formula  space group  system  functional  remark  result
orthorhombic MgSn<sub>2</sub>O<sub>5</sub>  Cmcm  -1% uniaxial strain along [010]  PBEsol  -  a 3.963 Å; b 10.25 Å; lattice parameter c 10.23 Å; theoretical density 5.462 g/cc; average nearest-neighbor distance 2.015 Å; distance from oxygen to the closest atom in its first coordination shell 1.969 Å
orthorhombic Ba<sub>3</sub>Ti<sub>2</sub>PbO<sub>9</sub>  Amm2  -  PBE  doubtful  harmonic average of the effective mass of holes over crystal directions 1.522 m_e
cubic AlNbMo<sub>2</sub>  Fm-3m  -  PBE  -  average volume per atom 16.1 Å^3/atom
orthorhombic LaNiInGa  Cmmm  -  PBEsol  -  a 4.316 Å; b 17.95 Å; lattice parameter c 4.349 Å; theoretical density 7.536 g/cc; average nearest-neighbor distance 2.637 Å
tetragonal NiCuAl<sub>2</sub>  P4/mmm  +3% uniaxial strain along [001]  r²SCAN  -  density of states N(E) averaged over approximately E<sub>F</sub> ± 0.2 eV 0.218 states/eV per atom; Fermi velocity averaged over the Fermi surface 9.436 10⁵ m/s; axial stress under uniaxial loading (tensile positive) 2.517 GPa
orthorhombic HfTa<sub>3</sub>Si<sub>4</sub>  Pmmm  -  PBE  -  density of states N(E) averaged over approximately E<sub>F</sub> ± 0.2 eV 0.418 states/eV per atom
GaAlSb2  P-4m2  -  PET-OMat-S (machine-learned potential)  -  average volume per atom 30.1 Å^3/atom
hexagonal LuGaO<sub>3</sub>  P6<sub>3</sub>/mmc  -0.5% biaxial strain in the (0001) plane  PBEsol  -  calculated lowest direct bandgap 2.948 eV